free-standing (-111) slab of monoclinic (P21/c) HfO2 with 6 cation layers, bare, doped with 1 Ce for Hf per 44 Å² cell, dopants in the outermost cation layer / r2SCAN+rVV10 (remark: not checked against measurements) / mean effective coordination number of Ce: 5.2 / mean bond length of Ce: 2.224 Å / mean Bader charge of Ce: 2.37 e / mean change in the bond vectors far from the dopants: 0.01 Å